According to r2SCAN+rVV10, PdSeO₃ in P2₁/m, No. 11 has a n(Pd 4d) per atom summed over filled states of 8.5, a Pd 4d-band center vs. VBM (occupied states) of -1.95 eV, a n(Se 4p) per atom summed over filled states of 2.1, a Se 4p-band center vs. VBM (occupied states) of -5.93 eV, a n(O 2p) per atom summed over filled states of 4.7 and an O 2p-band center vs. VBM (occupied states) of -4.33 eV.

According to r2SCAN, BaSr(CN₂)Br₂ in Cm, No. 8 has a n(Ba 5p) per atom summed over filled states of 6.0, a Ba 5p-band center vs. VBM (occupied states) of -11.43 eV, a n(C 2p) per atom summed over filled states of 1.9, a C 2p-band center vs. VBM (occupied states) of -4.15 eV, a n(N 2p) per atom summed over filled states of 4.2 and a N 2p-band center vs. VBM (occupied states) of -2.38 eV.

At the r2SCAN level, SrAcB₁₂ in Fm3̄m, No. 225 shows a n(Ac 6d) per atom summed over filled states of 1.7, an occupied Ac 6d band center relative to the Fermi level of -5.32 eV, a n(Ac 5f) per atom summed over filled states of 0.5, an occupied Ac 5f band center relative to the Fermi level of -4.78 eV, a n(B 2p) per atom summed over filled states of 2.5 and an occupied B 2p band center relative to the Fermi level of -5.57 eV.

According to r2SCAN, Ba₂Zn₂F₉ in Pnma, No. 62 has a n(Ba 5p) per atom summed over filled states of 6.0, an occupied Ba 5p band center relative to the Fermi level of -9.19 eV, a n(Zn 3d) per atom summed over filled states of 9.8, an occupied Zn 3d band center relative to the Fermi level of -4.05 eV, a n(F 2p) per atom summed over filled states of 5.8 and an occupied F 2p band center relative to the Fermi level of -2.18 eV.

According to r2SCAN, LaPt₂In in P6₃/mmc, No. 194 has a n(La 5d) per atom summed over filled states of 2.1, an occupied La 5d band center relative to the Fermi level of -2.89 eV, a n(La 4f) per atom summed over filled states of 0.2, an occupied La 4f band center relative to the Fermi level of -2.42 eV, a n(Pt 5d) per atom summed over filled states of 9.0 and an occupied Pt 5d band center relative to the Fermi level of -3.15 eV.

According to r2SCAN+rVV10, C14H9Cu2N5S2 in P-1 has a n(H 1s) per atom summed over filled states of 0.6, a H 1s-band center vs. VBM (occupied states) of -7.26 eV, a n(S 3p) per atom summed over filled states of 4.4 and a S 3p-band center vs. VBM (occupied states) of -4.30 eV.

At the r2SCAN+rVV10 level, C₁₄H₁₇N₃O₃ in P1̄, No. 2 shows a n(N 2p) per atom summed over filled states of 2.8 and a N 2p-band center vs. VBM (occupied states) of -5.56 eV.

At the r2SCAN level, VCrC in P2₁2₁2, No. 18 shows a n(V 3d) per atom summed over filled states of 3.8, an occupied V 3d band center relative to the Fermi level of -2.58 eV, a n(Cr 3d) per atom summed over filled states of 5.1, an occupied Cr 3d band center relative to the Fermi level of -2.55 eV, a n(C 2p) per atom summed over filled states of 3.3 and an occupied C 2p band center relative to the Fermi level of -4.89 eV.

According to r2SCAN, Na2UO2(P2O7) in Pna21 has a n(O 2p) per atom summed over filled states of 4.8 and an O 2p-band center vs. VBM (occupied states) of -2.53 eV.

According to r2SCAN, K₂Mg(SO₄)₂·2H₂O in P1̄, No. 2 has a n(K 3p) per atom summed over filled states of 6.0, a K 3p-band center vs. VBM (occupied states) of -10.90 eV, a n(H 1s) per atom summed over filled states of 0.4, a H 1s-band center vs. VBM (occupied states) of -7.38 eV, a n(S 3p) per atom summed over filled states of 1.2 and a S 3p-band center vs. VBM (occupied states) of -5.82 eV.

According to r2SCAN+U, K₂Mn₃V₂O₈(CO₃) in P6₃/m, No. 176 has a n(C 2p) per atom summed over filled states of 1.4, a C 2p-band center vs. VBM (occupied states) of -6.84 eV, a n(O 2p) per atom summed over filled states of 4.9 and an O 2p-band center vs. VBM (occupied states) of -3.62 eV.

According to r2SCAN, Ca₂RhIn₈ in P4/mmm, No. 123 has a n(Rh 4d) per atom summed over filled states of 8.5, an occupied Rh 4d band center relative to the Fermi level of -2.40 eV, a n(In 5s) per atom summed over filled states of 1.2, an occupied In 5s band center relative to the Fermi level of -5.39 eV, a n(In 5p) per atom summed over filled states of 2.1 and an occupied In 5p band center relative to the Fermi level of -2.94 eV.

At the r2SCAN+rVV10 level, Ba₆Te₃SeI₂ in C2/m, No. 12 shows a n(Ba 5p) per atom summed over filled states of 6.0, an occupied Ba 5p band center relative to the Fermi level of -15.00 eV, a n(Te 5s) per atom summed over filled states of 1.8, an occupied Te 5s band center relative to the Fermi level of -11.76 eV, a n(Te 5p) per atom summed over filled states of 5.4 and an occupied Te 5p band center relative to the Fermi level of -3.49 eV.

According to r2SCAN, UScTc2 in P4/mmm has a n(U 6d) per atom summed over filled states of 3.2, an occupied U 6d band center relative to the Fermi level of -3.08 eV, a n(U 5f) per atom summed over filled states of 2.8, an occupied U 5f band center relative to the Fermi level of -1.44 eV, a n(Sc 3d) per atom summed over filled states of 1.7 and an occupied Sc 3d band center relative to the Fermi level of -1.89 eV.

According to r2SCAN, La₅Sc₄In₄ in I4/m, No. 87 has a n(La 5d) per atom summed over filled states of 2.1, an occupied La 5d band center relative to the Fermi level of -1.14 eV, a n(La 4f) per atom summed over filled states of 0.1, an occupied La 4f band center relative to the Fermi level of -0.75 eV, a n(Sc 3d) per atom summed over filled states of 1.7 and an occupied Sc 3d band center relative to the Fermi level of -1.04 eV.

According to r2SCAN+rVV10, CsAgTe₃ in C2/c, No. 15 has a n(Te 5p) per atom summed over filled states of 4.4 and a Te 5p-band center vs. VBM (occupied states) of -2.37 eV.

At the r2SCAN+U level, Ba2NiOsO6 in Fm-3m shows a n(Ba 5p) per atom summed over filled states of 5.9, an occupied Ba 5p band center relative to the Fermi level of -11.57 eV, a n(Ni 3d) per atom summed over filled states of 8.1, an occupied Ni 3d band center relative to the Fermi level of -4.30 eV, a n(Os 5d) per atom summed over filled states of 5.1 and an occupied Os 5d band center relative to the Fermi level of -5.32 eV.

At the r2SCAN level, LaAg₃Ga₂ in C2/m, No. 12 shows a n(Ga 4s) per atom summed over filled states of 1.3, an occupied Ga 4s band center relative to the Fermi level of -6.51 eV, a n(Ga 4p) per atom summed over filled states of 2.5 and an occupied Ga 4p band center relative to the Fermi level of -2.41 eV.

According to r2SCAN, Cr₂Rh₉Pd in P4/mmm, No. 123 has a n(Cr 3d) per atom summed over filled states of 4.8, an occupied Cr 3d band center relative to the Fermi level of -2.36 eV, a n(Rh 4d) per atom summed over filled states of 8.2, an occupied Rh 4d band center relative to the Fermi level of -3.02 eV, a n(Pd 4d) per atom summed over filled states of 9.2 and an occupied Pd 4d band center relative to the Fermi level of -3.45 eV.

At the r2SCAN level, Mn₄Co₈Ga₃Al in R3̄m, No. 166 shows a n(Ga 4p) per atom summed over filled states of 2.8, an occupied Ga 4p band center relative to the Fermi level of -3.80 eV, a n(Al 3p) per atom summed over filled states of 2.6 and an occupied Al 3p band center relative to the Fermi level of -3.67 eV.

According to r2SCAN+U, Cu3Mo2O9 in Pnma has a n(Cu 3d) per atom summed over filled states of 9.1, a Cu 3d-band center vs. VBM (occupied states) of -3.09 eV, a n(Mo 4d) per atom summed over filled states of 3.4, a Mo 4d-band center vs. VBM (occupied states) of -4.15 eV, a n(O 2p) per atom summed over filled states of 4.9 and an O 2p-band center vs. VBM (occupied states) of -2.72 eV.

According to r2SCAN, RbAsH₂ in Pmmn, No. 59 has a n(Rb 4p) per atom summed over filled states of 6.0, a Rb 4p-band center vs. VBM (occupied states) of -11.44 eV, a n(As 4s) per atom summed over filled states of 1.6, an As 4s-band center vs. VBM (occupied states) of -10.10 eV, a n(As 4p) per atom summed over filled states of 4.0 and an As 4p-band center vs. VBM (occupied states) of -2.26 eV.

At the r2SCAN level, AmZr₇O₁₆ in P1, No. 1 shows a n(O 2p) per atom summed over filled states of 4.9 and an O 2p-band center vs. VBM (occupied states) of -2.84 eV.

At the r2SCAN level, Hf₅Ga₃S in P6₃/mcm, No. 193 shows a n(S 3p) per atom summed over filled states of 4.4 and an occupied S 3p band center relative to the Fermi level of -5.98 eV.

At the r2SCAN+rVV10 level, Rb3Sr2PaS6 in C2/m shows a n(Rb 4p) per atom summed over filled states of 6.0, a Rb 4p-band center vs. VBM (occupied states) of -9.85 eV, a n(Pa 6d) per atom summed over filled states of 2.8, a n(Pa 5f) per atom summed over filled states of 1.6, a Pa 5f-band center vs. VBM (occupied states) of -0.62 eV and a n(S 3p) per atom summed over filled states of 5.0.

According to r2SCAN, YRh2Ge2 in I4/mmm has a n(Ge 4p) per atom summed over filled states of 2.8 and an occupied Ge 4p band center relative to the Fermi level of -4.01 eV.

According to r2SCAN+rVV10, K₅CoO₂Te in P4/mmm, No. 123 has a n(Te 5s) per atom summed over filled states of 1.8, a Te 5s-band center vs. VBM (occupied states) of -10.64 eV, a n(Te 5p) per atom summed over filled states of 5.3 and a Te 5p-band center vs. VBM (occupied states) of -2.22 eV.

At the r2SCAN level, NiPdZn₂ in P4/mmm, No. 123 shows a n(Ni 3d) per atom summed over filled states of 9.1, an occupied Ni 3d band center relative to the Fermi level of -1.51 eV, a n(Pd 4d) per atom summed over filled states of 9.6, an occupied Pd 4d band center relative to the Fermi level of -3.61 eV, a n(Zn 3d) per atom summed over filled states of 10 and an occupied Zn 3d band center relative to the Fermi level of -7.46 eV.

According to r2SCAN, Ba2In in Pnma has a n(Ba 5p) per atom summed over filled states of 6.0, an occupied Ba 5p band center relative to the Fermi level of -14.25 eV, a n(In 5s) per atom summed over filled states of 1.7, an occupied In 5s band center relative to the Fermi level of -4.79 eV, a n(In 5p) per atom summed over filled states of 3.4 and an occupied In 5p band center relative to the Fermi level of -0.65 eV.

At the r2SCAN+rVV10 level, C₂₄H₃₂N₁₀O₁₀Zn in P1̄, No. 2 shows a n(N 2p) per atom summed over filled states of 3.7, a N 2p-band center vs. VBM (occupied states) of -5.26 eV, a n(H 1s) per atom summed over filled states of 0.6 and a H 1s-band center vs. VBM (occupied states) of -7.15 eV.

According to r2SCAN, Ni₆SnGe in P6̄m2, No. 187 has a n(Ni 3d) per atom summed over filled states of 8.9, an occupied Ni 3d band center relative to the Fermi level of -1.89 eV, a n(Sn 5s) per atom summed over filled states of 1.4, an occupied Sn 5s band center relative to the Fermi level of -8.90 eV, a n(Sn 5p) per atom summed over filled states of 3.0 and an occupied Sn 5p band center relative to the Fermi level of -4.65 eV.

At the r2SCAN level, NbCoSi in P4/nmm shows a n(Nb 4d) per atom summed over filled states of 4.3, an occupied Nb 4d band center relative to the Fermi level of -2.74 eV, a n(Co 3d) per atom summed over filled states of 8.0, an occupied Co 3d band center relative to the Fermi level of -2.27 eV, a n(Si 3p) per atom summed over filled states of 2.9 and an occupied Si 3p band center relative to the Fermi level of -4.09 eV.